Computed values

| Crystal | Symmetry | Case | Theory | Remark | Result |
|---|---|---|---|---|---|
| AuHS | Aem2 | neutral S_{Au} center, 48-atom simulation cell | rVV10 | doubtful | cell spin magnetic moment 0.240 μB; highest spin moment of any atom 0.086 μB |
| (110)-oriented WAu surface | Pm-3m | slab thickness = 13.6 Å | r2SCAN | - | γ_surf -0.1 J/m^2 |
| (110)-oriented NiAu4Zn3 surface | P4/mmm | slab thickness = 4.4 Å | HSE06 | - | theoretical electronic band gap 0.0 eV |
| 1T-VS2 | P-3m1 | Sn substituting for S, 1 in 18 | r2SCAN+D3(BJ) | - | substitutional energy 0.8 eV |
| ScZrSi | P4/nmm | neutral Va_{Si} center, 24-atom simulation cell, with respect to the elemental phases | PBEsol | - | ΔE_f 3.2 eV |
| TaPtCuZn | F-43m | - | r2SCAN | - | D(E) averaged from about 0.4 eV below to about 0.4 eV above E_F 0.367 states/eV per atom |
| LaMnSiN | P4/nmm | neutral Si vacancy, 32-atom cell, from the pure elements | SevenNet-l3i5 (machine-learned potential) | - | ΔE_f 2.7 eV |
| In2Ga2PSb3 | Amm2 | Si substituting for Ga (next to 4 Sb), 1 in 8 | PBEsol | - | theoretical energy of the lowest unoccupied state relative to the highest occupied state 0.000 eV |
| ordered Sn0.4Si0.1Ge0.5 | Cm | Bi_{Sn} center (site 2 of 4), 1 out of 12 | r2SCAN+SOC | doubtful: it includes the strain energy of another functional's geometry | substitutional energy 1.1 eV |
| Ba2CdTe3 | Pnma | neutral Va_{Te} center (site 3 of 3), 48-atom simulation cell | HSE06 | - | theoretical largest E_g near the Fermi energy 1.731 eV; theoretical energy of the lowest unoccupied state relative to the highest occupied state 1.731 eV |
| TiSi2 | C2/c | - | r2SCAN | - | unit cell dimension a 3.528 Å; lattice parameter b 13.53 Å; lattice constant c 3.565 Å |
| Ca3PdIn3Ge2 | P31m | Al_{Ge} center, 1 out of 6 | r2SCAN | - | D(E) averaged from about 0.4 eV below to about 0.4 eV above E_F 0.368 states/eV per atom |
| (101)-oriented Ni5CuAl4 surface | P4/mmm | slab thickness = 11.3 Å | LDA | doubtful: it includes the strain energy of another functional's geometry | γ_surf 2.7 J/m^2 |
| Ga2AlAs3 | C2 | - | r2SCAN | - | theoretical lowest direct bandgap 1.418 eV |
| 21R-silicon carbide | - | Pd_{Si} center (site 7 of 7), 14.3% Pd substitution | HSE06 | - | theoretical energy of the lowest unoccupied state relative to the highest occupied state 0.000 eV |
| (10-10)-oriented Cd3S2Se surface | P6_3mc | slab thickness = 10.9 Å | r2SCAN | - | EA 4.3 eV |